Computed values

Within PBE0-D3(BJ)//ωB97X-D3(BJ), the gas-phase dissociation RhCp(C2H4)2 → RhCp(C2H4) + C2H4 (remark: not checked against measurements) is found to have a bond dissociation energy at 0 K of 1.73 eV.